Simulation summary

RbHgBiBr6 in P312, (11-20) surface, 11.0 Å film | HSEsol | ionization potential 7.36 eV
ordered Cd0.2Zn0.8O in I-4, tetragonal, (100) surface plane, 11.0 Å film | optPBE-vdW | ionization potential 6.08 eV
MgBa2SO6 in Fm-3m, cubic, (110) surface plane, 5.5 Å film | DFT (r2SCAN) | ionization potential 4.86 eV
Mn2MgO8 in P-3m1, trigonal, 2D slab, 3 layers | r2SCAN+rVV10 | ionization potential 8.73 eV
Cs2K2CdP2 in R-3m, (11-20) surface, 5.8 Å film | hybrid DFT (HSE06) | ionization potential 2.27 eV
MoReS4, sheet | r2SCAN+SOC | ionization potential 4.96 eV
ordered InP0.5Sb0.5 in Cm, monoclinic, (010) surface plane, 4.4 Å film | DFT (LDA) | ionization potential 5.14 eV
calcium zirconium trioxide in R3c, rhombohedral, (11-20) surface plane, 8.4 Å film | MS1 | ionization potential 5.98 eV
ordered Cd0.6Hg0.4S0.4Te0.6 in R3m, rhombohedral, (11-20) surface plane, 4.4 Å film | mBEEF | ionization potential 5.73 eV
Sn2Se3Te in Pm, sheet, 2 layers | HSE06+D3 (remark: doubtful) | ionization potential 6.01 eV
InGaSe2 in Pmma, sheet, 2 layers | HSE12s | ionization potential 6.15 eV
NiPt2Ti3Si3 in P3m1, trigonal, (11-20) surface plane, 8.1 Å film | MS-PBEl | ionization potential 4.08 eV
Cu2BaSe2 in P-3m1, trigonal, (11-20) surface plane, 10.4 Å film | MS-B86bl | ionization potential 3.18 eV
BeZnGe2As4 in I-4, (100) surface, 13.8 Å film | DFT (LDA) | ionization potential 5.26 eV
SnCu2Br6, 2D slab | GAM | ionization potential 5.82 eV
Cs3H2F in Immm, orthorhombic, (001) surface plane, 6.5 Å film | SCAN+rVV10 | ionization potential 3.02 eV
ordered Ga0.25Al0.75P0.25Sb0.75 in R3m, rhombohedral, (11-20) surface plane, 8.5 Å film | DFT (LDA) | ionization potential 5.13 eV
Si2Se, sheet | DFT (LDA) | ionization potential 4.90 eV
Sn2HfSiO6 in R3, sheet, 1 layer | HSEsol | ionization potential 6.25 eV
Rb3OI in P63/mmc, hexagonal, (11-20) surface plane, 15.4 Å film | DFT (LDA) | ionization potential 2.35 eV
ordered InP0.2As0.8 in Imm2, orthorhombic, (010) surface plane, 10.7 Å film | DFT (PBEsol) | ionization potential 4.92 eV
CrSeBr in Pmmn, sheet, 1 layer | hybrid DFT (HSE06) | ionization potential 6.69 eV
GaBP2 in P3m1, trigonal, (11-20) surface plane, 3.5 Å film | DFT (r2SCAN) | ionization potential 5.72 eV
OsSbTe in P21/c, (100) surface, 12.1 Å film | DFT (PBEsol) | ionization potential 4.75 eV
MgZn3O4 in P21/m, (010) surface, 6.0 Å film | DFT (r2SCAN) | ionization potential 5.18 eV
HfLi2Br6 in P-31m, trigonal, 2D slab, 1 layer | r2SCAN+D3(BJ) | ionization potential 7.60 eV
CdZn3S3Se in Cm, (010) surface, 5.9 Å film | DFT (r2SCAN) | ionization potential 6.33 eV
HgTi2Br4 in C2/m, monoclinic, (010) surface plane, 5.2 Å film | DFT (PBEsol) | ionization potential 4.02 eV
ordered Mg0.5Cd0.5S in Cm, monoclinic, (010) surface plane, 4.1 Å film | DFT (LDA) | ionization potential 6.41 eV
AgNaF2 in R-3m, rhombohedral, (100) surface plane, 13.6 Å film | DFT (PBEsol) | ionization potential 5.83 eV
InHgCuTe3 in Cm, monoclinic, (010) surface plane, 8.9 Å film | HISS | ionization potential 5.51 eV
ZnLiNaSe2 in C2/m, monoclinic, (010) surface plane, 6.1 Å film | hybrid DFT (HSE06) | ionization potential 5.18 eV